DFT results

We ran DFT-r2SCAN on Zn14AgZr [Amm2] and found that its volume per atom is 15.3 Å3/atom.
When PaPb2Ba3O9 [P-3m1] is calculated with DFT-r2SCAN, the average Bader volume of Ba is 24.9 Å^3, the average Bader volume of Pb is 14.4 Å^3, the average Bader volume of Pa is 15.1 Å^3 and the average Bader volume of O is 15.0 Å^3.
When Ba3CdPu2O9 [P-3m1] is calculated with DFT-r2SCAN, the net spin moment is 0.00 μ_B/atom.
When K2PtBr4 (potassium bromoplatinite) [P4/mmm] is calculated with r2SCAN+rVV10, the 11 component of the elastic stiffness tensor in Voigt notation is 34.5 GPa, the 12 component of the elastic stiffness tensor in Voigt notation is 6.2 GPa, the 13 component of the elastic stiffness tensor in Voigt notation is 8.1 GPa, the 33 component of the elastic stiffness tensor in Voigt notation is 24.4 GPa, the 44 component of the elastic stiffness tensor in Voigt notation is 8.0 GPa and the 66 component of the elastic stiffness tensor in Voigt notation is 6.0 GPa.
We ran DFT-r2SCAN on Al6PdY [P4/mmm] and found that its shear elastic modulus is 50.6 GPa, its Young's modulus E is 129 GPa, its Poisson's ratio σ is 0.27, its calculated density is 3.96 g cm⁻³, its hydrostatic bulk modulus is 94.5 GPa and its universal anisotropy index A^U is 0.33.
We ran DFT-r2SCAN on Rh2Rb3H9 [P6_3/mmc] and found that its mh* along c is 29 m_e.
We ran DFT-r2SCAN on Sc2Zn6Si3 [P-62m] and found that its minimum Zn–Si interatomic distance is 2.35 Å and its minimum Sc–Si interatomic distance is 2.97 Å.
We ran DFT-r2SCAN on Pd5Ca4As5 [Cmcm] and found that its Ca 3d PDOS at EF (states/eV/Ca atom) is 0.21, its Pd 4d PDOS at EF (states/eV/Pd atom) is 0.30, its As 4s PDOS at EF (states/eV/As atom) is 0.017 and its As 4p PDOS at EF (states/eV/As atom) is 0.45.
When Cs2AgI5 [Fmmm] is calculated with r2SCAN+rVV10 shifted to the HSE06 gap, the refractive index n (λ → ∞) is 2.51, the electronic contribution to the dielectric constant is 6.30, the zero-frequency electronic birefringence Δn(0) is 1.642, the birefringence (λ = 589 nm) is 1.227, the E_onset (direct absorption, α = 1/μm) is 1.79 eV and the calculated offset of the absorption onset above the band gap is 0.04 eV.
We ran DFT-r2SCAN on FeMoNb2 [P4/mmm] and found that its volume per atom is 15.8 Å3/atom.
When Al2Rh2Ca [P4/nmm] is calculated with DFT-r2SCAN, the L* is 82, the CIELAB a* is 1, the b* coordinate in CIELAB colour space is 2 and the chroma (C*ab) is 3.
We ran DFT-r2SCAN on LaPt2GaAl [P4/nmm] and found that its ε2^inter(0.5 eV) is 69, its ε2^inter(0.75 eV) is 44, its ε2^inter(1 eV) is 34, its ε2^inter(1.25 eV) is 25, its ε2^inter(1.5 eV) is 17 and its ε2^inter(2 eV) is 12.
When In6ScCa5 [Immm] is calculated with DFT-r2SCAN, the width of the hyperbolic region is 0.00 eV and the average interband ε₂ between 800 and 2500 nm is 32.
We ran DFT-r2SCAN on BiGa2Au2 [I4/mmm] and found that its minimum Au–Ga interatomic distance is 2.63 Å and its minimum Au–Bi interatomic distance is 3.19 Å.
We ran DFT-r2SCAN on Ca2B5O9Br [Pnn2] and found that its minimum B–O interatomic distance is 1.36 Å, its minimum Ca–O interatomic distance is 2.38 Å and its minimum Ca–Br interatomic distance is 2.90 Å.
We ran r2SCAN+U+rVV10 on CuAgCs2Br4Cl2 [I4/mmm] and found that its occupation n_5p per Cs atom is 6.0, its mean energy of the filled cesium 5p states measured from the Fermi level is -6.87 eV, its occupation n_4d per Ag atom is 9.6, its mean energy of the filled silver 4d states measured from the Fermi level is -3.43 eV, its occupation n_3d per Cu atom is 9.5 and its mean energy of the filled copper 3d states measured from the Fermi level is -3.48 eV.